Within BEEF-vdW, SrPb4SeS4 [Imm2, #44] is found to have a SrPb4Se5–SrPb4S5 mixing energy (Immm endmembers as reference) of -0.439 meV per atom.